DFT results

* interstitial C near the interface of SiO2 on the polar faces of 4H-SiC (model 3), 0.6 Å into the amorphous SiO2 from interface 2, the C face, (000-1), of 4H-SiC against SiO2, bonded to 1 C + 1 O at charge +2, bonded to 1 C + 1 H + 1 O + 1 Si at charge -2: HSE06 hybrid DFT (remark: one site in one model) net spin moment (charge state 0) 0.00 μB, length of the C atom's shortest bond, to O (charge state 0) 1.218 Å, intrinsic atomic orbital (IAO) charge of the C atom (charge state 0) 0.10 e
* V_O–N pair near the monoclinic HfO2(001)/amorphous SiO2 heterointerface, d = 1.5 Å from interface 1 into m-HfO2: HSE06 hybrid DFT (remark: one site in one model) net spin moment (charge state +1) 0.00 μB, length of the N atom's shortest bond, to O (charge state +1) 1.500 Å, intrinsic atomic orbital (IAO) charge of the N atom (charge state +1) -0.55 e
* H interstitial near SiO2 on both polar faces of Al0.25Ga0.75N, 3.4 Å into the Al0.25Ga0.75N from interface 1, the metal face, (0001), of Al0.25Ga0.75N against SiO2, bonded to 1 N at charge +1, bonded to 2 Al + 1 Ga at charge -1: HSE06 hybrid DFT (remark: one site in one model; its depth differs with its charge) net spin moment (charge state -1) 0.00 μB, length of the H atom's shortest bond, to Al (charge state -1) 1.773 Å, intrinsic atomic orbital (IAO) charge of the H atom (charge state -1) -0.28 e
* free-standing graphene with a trivacancy, sheet supercell with 69 atoms: RPBE-D3(0) on r2SCAN+rVV10 geometries net spin moment 1 μB